{"compound": "polar orthorhombic (Pca21) ZrO2 with La on 6.25% of the cation sites and compensating vacancies on 1.56% of the O sites", "system": "no applied stress, one quasirandom Zr30La2O63 supercell, single-domain homogeneous reversal by way of the T phase (P4_2/nmc)", "method": "r2SCAN+rVV10", "remark": "this method missed its lab check; real films switch at far lower fields", "intrinsic Ec from the steepest slope of the path (forward) [MV/cm]": 8.1, "intrinsic Ec from the steepest slope of the path (backward) [MV/cm]": 3.7}
{"compound": "antipolar orthorhombic (Pbca) HfO2 doped with 3.12 cat.% Mg, charge-compensated by oxygen vacancies on 1.56% of the O sites", "system": "εxx = εyy = +3% referred to the polar phase's (001) plane, this phase's own lowest-energy orientation, one SQS realization, Hf31MgO63", "method": "GGA-PBEsol", "remark": "not checked against measurements", "theoretical bandgap energy (counting any defect levels) [eV]": 3.98}
{"compound": "aqueous cleavage of the In-N bond of [In(OH)3-NH2]⁻ (a cluster model of InN in an alkali) by F⁻", "system": "extra explicit waters: 3, etchant: 1 M, path: new group binds to the metal first", "method": "r2SCAN-D4/SMD//B3LYP-D4", "remark": "this method missed its lab check; continuum solvation is poor at so high a charge; the metal has fewer neighbors than in many solids, so may react far more easily than its film; the metal may hold too few waters; ωB97M-V's barriers on metals are below measured ones", "Gibbs free energy of activation ΔG‡ at 25 °C for the greatest climb from the reactants or any previously reached minimum [kJ mol⁻¹]": 27.2, "log10 k (Eyring, per bond, k in s⁻¹, 25 °C, 1 M etchant)": 8.0}
{"compound": "gaseous IrCl(CO)2", "system": "name: dicarbonylchloroiridium", "method": "r2SCAN-D4//ωB97X-D3(BJ)", "remark": "not checked against measurements", "IP_vert [eV]": 9.56, "AIE [eV]": 9.44, "vertical electron affinity [eV]": 1.61, "EA_adiab [eV]": 2.15, "anion VDE [eV]": 2.64}
{"compound": "TaN/Al0.75Sc0.25N/TaN stack in short circuit ((0001)-oriented wurtzite film, Ta-terminated (111) electrodes)", "system": "tFE = 8 cation layers, ordered alloy (minority-cation zigzag chains), B1-TaN strained to match the FE, single domain, abrupt electrode/FE interfaces", "method": "LDA on r2SCAN+rVV10 geometries", "remark": "the same calculation in r2SCAN+rVV10 missed its lab check; an electrode reconstructed; includes any change in the interface's bonding", "electron barrier change ΔΦn upon polarization switching (away from the electrode minus toward it) [eV]": -0.20}
{"compound": "the gas-phase reaction La(OEt)3 → La(OEt)2 + OEt", "method": "PBE0-D3(BJ)", "d(La-O) to the leaving ligand in the reactant [Å]": 2.146, "sum of Wiberg-Mayer bond orders to the leaving ligand": 0.99, "relaxed force constant of the bond that breaks [N/m]": 228, "sum of Bader atomic charges over the leaving ligand in the reactant [e]": -0.72, "electronic dissociation energy to unrelaxed fragments [kJ mol⁻¹]": 446}
{"compound": "wurtzite-structure AlN with 16.7% of its cation sites occupied by La", "system": "zero pressure, one Al40La8N48 SQS, single-domain state", "method": "r²SCAN", "remark": "not checked against measurements", "stiffness tensor element c11 [GPa]": 287, "stiffness tensor element c12 [GPa]": 130, "stiffness tensor element c13 [GPa]": 103, "stiffness tensor element c33 [GPa]": 307, "stiffness tensor element c44 [GPa]": 81}
{"compound": "bare W(110) surface", "system": "reaction BuSH → SBu* + H* (by S-H scission; BuSH = butanethiol), at a gas pressure of 10 Pa, in a 1.13 nm² simulation cell", "method": "transition-state theory on optB88-vdW//r2SCAN+rVV10", "remark": "r2SCAN+rVV10 missed its lab check on sticking probabilities; an upper limit; no saddle was found", "log10 of the reactive sticking coefficient at 250 °C": 0.0}